Calculated properties

r²SCAN on HSE06 geometries gives Os$_{\mathrm{In}}$ in bixbyite indium(III) oxide [Ia$\bar{3}$, #206] (charge +3, spin 1, on the In site with 6 O at a mean 2.19 Å, about C2 symmetry, nucleus: In with 6 O at 2.13 to 2.41 Å, 3.43 Å from the atom with the most spin, mean of 2 alike) a quadrupole coupling eQVzz/h of ¹¹⁵In of 193 MHz and a net spin on the atom (in its Voronoi cell) of 0.008 electrons.